According to r2SCAN meta-GGA, Rb2Au2P2S6 (C2/m) has a r2SCAN Eg w/o SOC of 1.98 eV. According to r2SCAN+rVV10, C10H16N2O3S4 (C2/c) has an effective hole mass parallel to b of 15 m_e and a hole effective mass along a direction 4° from [10−1] of 24 m_e. According to r2SCAN meta-GGA, CrIrGa2 (Fm-3m) has a local magnetic moment on Cr of 3.23 Bohr magnetons and a local magnetic moment on Ga of -0.05 Bohr magnetons. According to r2SCAN meta-GGA, CaMg2Pd2As2 (R-3m) has an average interband contribution to Im(ε) in the 800–2500 nm range of 9.0. At the r2SCAN meta-GGA level, Zr3Fe3GaGe2 (P-62m) shows a g(EF) of 0.70 per eV per atom. At the r2SCAN+U level, MnOF (C2/m) shows a bulk elastic modulus of 126 GPa. At the r2SCAN meta-GGA level, Ti3Nb3Sn2 (Pmm2) shows a Fermi-level DOS projected onto Ti 3d orbitals (per eV per Ti atom) of 1.34, a Fermi-level DOS projected onto Nb 4d orbitals (per eV per Nb atom) of 1.19, a Fermi-level DOS projected onto Sn 5s orbitals (per eV per Sn atom) of 0.022 and a Fermi-level DOS projected onto Sn 5p orbitals (per eV per Sn atom) of 0.24. At the r2SCAN meta-GGA level, Ca4MgGa (C2/c) shows a mean Ca Bader volume of 21.0 Å³, a mean Mg Bader volume of 72.5 Å³ and a mean Ga Bader volume of 48.2 Å³.